At the r²SCAN+rVV10 level, Sr-doped polar orthorhombic Hf$_{0.5}$Zr$_{0.5}$O$_2$ (Pca2₁) with Sr on 3.12% of cation sites and charge-compensating vacancies on 1.56% of O sites (stress-free, one quasi-random Zr16Hf15SrO63 cell) shows a V/N$_{cation}$ of 33.77 Å³ and a ⟨δ$_{polar}$⟩ of the anions from fluorite sites of 0.280 angstrom.
At the r²SCAN+rVV10 level, the reaction O-H* + HfCp2Me2 → O-Hf(C5H5)2Me* + CH4 (HfCp2Me2 = bis(cyclopentadienyl)dimethylhafnium) at a full inhibitor layer of bis(dimethylamino)dimethylsilane (bound by SiMe2(NMe2)2 + H* → SiC4H12N* + C2H7N; 1.7 per nm²) on amorphous HfO$_2$ surface with an OH density of 6.7 nm⁻² (1.19 nm² cell) (remark: one patch of a glass that a learned potential made) shows a Bader charge on the reacting O atom in the transition state of -1.31 e, a Bader charge on the reacting H atom in the transition state of 0.54 e, a Bader charge on the reacting Hf atom in the transition state of 2.24 e and a Bader charge on the reacting C atom in the transition state of -0.45 e.